half-Heusler LuPdSb (space group F-43m) | r2SCAN meta-GGA | rigidity modulus: 50 GPa | E: 128 GPa
AlLiSi7As2 (space group C2/m) | r2SCAN meta-GGA | rigidity modulus: 36 GPa | E: 92 GPa
MgCu5Cd4 (space group P4/mmm) | r2SCAN meta-GGA | rigidity modulus: 33 GPa | E: 89 GPa
CuLiS2 (space group Pnnm) | r2SCAN meta-GGA | rigidity modulus: 24 GPa | E: 61 GPa
ordered Ga2Te1.75Se1.25 (space group Pm) | r2SCAN+rVV10 | rigidity modulus: 17 GPa | E: 41 GPa
B5C2 (space group C2/c) | r2SCAN+rVV10 | rigidity modulus: 293 GPa | E: 644 GPa
ordered Cd0.75Zn0.25S (space group Pmn2_1) | r2SCAN+rVV10 | rigidity modulus: 19 GPa | E: 53 GPa
Hf7AlN8 (space group P3m1) | r2SCAN meta-GGA | rigidity modulus: 144 GPa | E: 366 GPa
YGdH2O2 (space group Pmc2_1) | r2SCAN meta-GGA | rigidity modulus: 69 GPa | E: 174 GPa
Ni2CaO4 (space group Pbcm) | r2SCAN meta-GGA | rigidity modulus: 84 GPa | E: 214 GPa
SbS2 (space group P2_1/c) | r2SCAN+rVV10 | rigidity modulus: 19 GPa | E: 45 GPa
BiSnPtIr2Hf2ScTe (space group Imm2) | r2SCAN meta-GGA | rigidity modulus: 63 GPa | E: 164 GPa